Calculated properties

## bare Ru(0001) surface, reaction [CH3O3S]* + HfCl4 → Cl* + [CH3O3S]HfCl3* at a full inhibitor layer of methanesulfonic acid (bound by MeSO3H → CH3SO3* + ½ H2; 5.7 per nm²), less one molecule per cell,, lateral cell area 1.57 nm², under 10 Pa of gas
transition-state theory on r²SCAN+rVV10 results
remark: not checked against measurements; from a constrained structure, not a true saddle; the product can fall back, so it assumes a further step that takes 1 s; the top may be a constrained point on the way into the layer; with estimated vibrations
log10(net TOF / s⁻¹) at 150 °C, without competing reactions: 1.1
log10(net TOF / s⁻¹) at 250 °C, without competing reactions: 2.8
log10(net TOF / s⁻¹) at 350 °C, without competing reactions: 1.9

## dried a-SiO2 surface (strained, exposed Si, 1.4 free OH nm⁻²), band of the bend of OH bonded to Si (mixed with the Si-O stretch of OH bonded to Si; the lower in wavenumber of 2 such; one mode per cell), slab model with a cell area of 1.5 nm²
rev-vdW-DF2 results
remark: such values missed their lab check in r2SCAN+rVV10; one small patch, and a learned potential made the glass
harmonic frequency: 820 cm^-1

## InGaZnO4 quenched into the amorphous state at 270 K ps⁻¹, Zn atom (neighbours O at 1.90, 1.97 and 2.10 Å; H at 1.62 Å; nearest metal Zn at 2.83 Å; 1.62 Å from the defect) at an O vacancy holding two H (charge 0; as two H on metals; the missing O was bonded to 3 Zn; nearest metals Zn at 1.6 Å, Zn at 2.1 Å, Zn at 2.3 Å, Zn at 3.1 Å and In at 3.7 Å)
HSE06 ΔSCF on r²SCAN geometries results
remark: not checked against measurements; a learned potential made the glass
E_B(Zn 2p) − ⟨E_B(Zn 2p, defect-free film)⟩: 0.10 eV

## free-standing β-Ga2O3 (100) slab (C2/m phase) with 6 cation layers, Miller indices referred to a 12.2 × 3.0 × 5.8 Å cell, 2×1 surface cell, 2 HCl adsorbed per 35 Å² cell on each surface
r²SCAN on r²SCAN+rVV10 geometries results
remark: not checked against measurements
surface formation energy (mean of both faces, relative to the crystal and free HCl at 0 K): -0.05 J/m²
energy relative to the bulk β (C2/m) phase and free HCl at 0 K: -8.4 meV per cation
mean HCl uptake energy per molecule, relative to the adsorbate-free film (negative if downhill): -0.794 eV

## an O vacancy near the interface of amorphous SiO2 on amorphous InGaZnO4 (model 2), 5.3 Å into the amorphous SiO2 from interface 2, total charge 0, reaction: Si-Si + H2 → Si-H + H-Si
r2SCAN results
remark: one path at one site in one model; may include a change elsewhere in the stack; not checked against measurements
forward reaction barrier: 1.54 eV
reverse barrier: 3.52 eV
reaction energy, ΔE: -1.97 eV

## gaseous CH2BrCH2
ωB97M-V//ωB97X-D3(BJ) results
remark: not checked against measurements
adiabatic ionization energy (rearranged cation): 7.58 eV

## N_O in the TiN(001)/m-HfO2(010)/TiN(001) stack, distance to the outermost electrode plane 10.0 Å, interface 1, in HfO2 (monoclinic), coordination 3 Hf, sheet density 9.4×10¹³ cm⁻²
HSE06 results
remark: one site in one model
charge state adopted at the electrode's Fermi energy: -1 e
defect-induced gain in Bader electrons of the electrode: -0.47
shortest interatomic distance from the N atom to a bonded neighbor, Hf: 1.97 Å
Bader partial charge of N: -1.70 e

## bare, unpassivated (001) surface of the C54 polymorph of TiSi2, surface Ti atom (bonded to 6 Si, and to O and C of the adsorbate; level with the adsorbate-free surface's top heavy atom) beside reacted CoCp(CO)2 (split into C5H5Co (on Si and Ti), CO (on Ti) and CO (on Si and Ti)), adsorbed at an areal density of 0.64/nm²
PBEsol ΔSCF on r²SCAN+rVV10 geometries results
remark: its lab check passed, but had no case like this; the thin slab distorts; the surface is metastable, as it has a lower form; other products may be lower
XPS chemical shift of Ti 2p3/2 from the substrate component: 0.61 eV

## amorphous In-Ga mixed oxide with a molar In-to-Ga ratio of 1:2, In atom (neighbours O at 2.19, 2.21, 2.23, 2.28 and 2.30 Å; H at 1.87 Å; nearest metal Ga at 3.14 Å; 1.87 Å from the defect) at interstitial H (charge -1; as H on metal; nearest metals In at 1.9 Å, In at 1.9 Å, Ga at 2.7 Å, Ga at 2.8 Å and Ga at 3.3 Å)
LAK on r²SCAN geometries results
remark: such values missed their lab check, which had only other elements; a learned potential made the glass; usually not the lowest form at this charge; the sign means little, as η is near 1
¹¹⁵In quadrupole coupling C_Q (eQV_zz/h): 202 MHz
electric field gradient asymmetry parameter: 0.97

## B2_ad → 2 B_ad on Mo(110)
optB88-vdW//rev-vdW-DF2 results
remark: the same calculation in rev-vdW-DF2 missed its lab check; the saddle has no imaginary mode on a rigid slab
transition-state energy relative to the adsorbed reactant: 0.56 eV

## Si, Ti_i, charge +1, spin 3/2, about Td symmetry, nucleus: Si with 4 Si at 2.35 to 2.36 Å, 4.53 Å from the atom with the most spin, mean of 12 alike
DD-PBE0 on HSE06 geometries results
remark: the isotropic part lacks core polarization
isotropic HFCC of ²⁹Si: -3.31 MHz
anisotropic part b of the silicon-29 hyperfine interaction (where A∥ = a + 2b): -0.11 MHz

## GaP, (H_i–Vac_Ga) defect complex, energetically preferred configuration in each charge state
HSE06 results
remark: it may have changed its form; not checked against measurements
formation energy shift for q = -1 at E_F = E_V under -2% in-plane biaxial strain on (001), energetically preferred orientation: -255 meV